r2SCAN run on amorphous In-Zn oxide (In:Zn = 1:2), Zn atom (bonded to 4 O; 3.78 Å from the defect) at an O vacancy holding one H (charge -1; as H on metal; the missing O was bonded to 3 In and 2 Zn; nearest metals In at 1.8 Å, Zn at 2.1 Å, In at 2.3 Å, In at 2.8 Å and Zn at 2.9 Å) (remark: not checked against measurements; a learned potential made the glass; it may ionize in a larger cell; metals trap two of the electrons, and in HSE06 such forms are almost never as stable as charge +1; without the cell's charged background, about 0.2 eV higher per unit of positive charge; with the core hole its sign may differ) finished: initial-state Zn 1s binding energy relative to the average for zinc in the defect-free film = 0.22 eV, Zn 1s binding energy shift in the initial-state approximation, relative to the same atom without the defect = 0.20 eV
harmonic transition-state theory on RPBE//rev-vdW-DF2 run on reaction RhCl(CO)2* + Zn* → Rh(CO)2* + ZnCl* on the Rh(111) surface (remark: a ligand is bound by another atom than usual; close to its periodic image, so may depend on the cell's size; a lower path, on which other bonds change too, may exist) finished: log10 of the reverse rate constant in s⁻¹ at 300 °C, per site at unit coverages = 8.0
r2SCAN ΔSCF on r2SCAN+rVV10 geometries run on bare TiN(100) surface, surface Ti atom (bonded to H and 5 N; 0.1 Å above the adsorbate-free surface's top heavy atom) beside the adsorbed product of the step N2H4 → NHNH2* + H* (N2H4 dissociates at a bond to H), adsorption density 0.86 nm⁻² (remark: its lab check passed, but had no case like this; the program warned about the relaxation's electronic state; the product may have lower forms) finished: EB(Ti 2p3/2) − EB(substrate Ti 2p3/2) = 0.30 eV, initial-state contribution to the Ti 2p3/2 core-level shift relative to the substrate peak = 0.24 eV, final-state term of ΔEB(Ti 2p3/2) relative to the substrate peak = 0.06 eV
r2SCAN ΔSCF on r2SCAN+rVV10 geometries run on bare monoclinic HfO2(-111), Cl atom (in Cl3Ti; bonded to Ti, and to 2 Hf of the surface) of the adsorbed product of the step TiCl3* → TiCl2* + Cl* (earlier: TiCl4 dissociates at its bond to Cl), coverage 0.76 per nm² (remark: not checked against measurements; the product may have lower forms) finished: chemical shift ΔEb of the chlorine 2p3/2 binding energy relative to chlorine bonded to titanium in TiCl4 vapour = -2.24 eV, initial-state contribution to the Cl 2p3/2 core-level shift relative to Cl bonded to Ti in gas-phase TiCl4 = -1.05 eV, final-state relaxation contribution to the Cl 2p3/2 chemical shift from chlorine bonded to titanium in the free TiCl4 molecule = -1.19 eV
RPBE on r2SCAN geometries run on Ti2AlN in No. 194, interstitial Au (Au_i) (remark: not checked against measurements) finished: E_sol(Au) vs. bulk Au = 1.48 eV
HSE06 run on rutile titanium dioxide in No. 136, pair made of a Ga substitutional on Ti and interstitial H (Ga_Ti–H_i), charge -1, spin 1/2, about C1 symmetry, nucleus: H with 1 O at 0.98 Å, part of the defect, 5.62 Å from the atom with the most spin finished: isotropic hyperfine constant a of the ¹H nucleus = 0.00 MHz, T(¹H) (A∥ = A_iso + 2T) = 0.37 MHz, integrated spin magnetization in the atom's Voronoi volume = 0.000 electrons
r2SCAN molecular dynamics run on initially bare amorphous InGaZnO4, then modified (added HCl: 6.0 per nm²), recoil ejection of H2O from the surface, kick along the outward normal to the group H2O as a whole, which has 1 O-Ga bond to the surface and whose O lies 1.87 Å below the highest atom, 1.16 nm² cell at 0 K, one trajectory after a recoil of 2.936 eV (remark: may be off, as the trajectory didn't conserve energy well; a learned potential made the glass) finished: strongest force attracting the H2O species back towards the surface = 1.99 eV/Å, H2O height relative to its initial position at maximum force = 0.62 Å, ejection angle from the surface normal as the H2O clears the surface = 14 deg, lateral KE of the ejected H2O as it comes clear = 0.02 eV, kinetic part of the H2O rovibrational energy at escape = 0.14 eV, instantaneous kinetic energy of the substrate atoms as the H2O breaks clear = 0.24 eV
r2SCAN run on NiSi in Pnma, Ca migration by the vacancy mechanism, on Si's site, paired with a vacancy of Si, axes b < a < c (remark: this method missed its lab check; an upper bound) finished: activation energy for diffusion with a frozen-in vacancy concentration = 0.76 eV